Formula; System; Functional; Remark; Result
isolated neutral Pd–Hf diatomic system; lowest-energy state found, zero impact parameter, as a function of c.m. collision energy; scalar-relativistic LDA; not checked against measurements; "closest-approach distance at 300 eV 0.940 angstrom; closest-approach distance at 1000 eV 0.716 angstrom; closest-approach distance at 3000 eV 0.529 angstrom"
isolated neutral Ba–La diatomic system; lowest-energy state found, zero impact parameter, as a function of c.m. collision energy; scalar-relativistic ωB97M-V; not checked against measurements; "closest-approach distance at 1 eV 2.440 angstrom; closest-approach distance at 3 eV 2.260 angstrom; closest-approach distance at 10 eV 1.993 angstrom; closest-approach distance at 30 eV 1.702 angstrom; closest-approach distance at 100 eV 1.359 angstrom; closest-approach distance at 300 eV 1.035 angstrom"